Computed values

Formula	Space group	Theory	Result
CaPt$_{2}$Sc$_{2}$	I4/mmm	r²SCAN	states at the Fermi level per eV per atom of its element (Ca 3d) 0.35; states at the Fermi level per eV per atom of its element (Sc 3d) 0.85; states at the Fermi level per eV per atom of its element (Pt 5d) 0.10
Ba$_{5}$Bi$_{6}$Sr$_{5}$	Amm2	r²SCAN+rVV10	states at the Fermi level per eV per atom of its element (Ba 5d) 0.006; states at the Fermi level per eV per atom of its element (Sr 4d) 0.001; states at the Fermi level per eV per atom of its element (Bi 6s) 0.00; states at the Fermi level per eV per atom of its element (Bi 6p) 0.002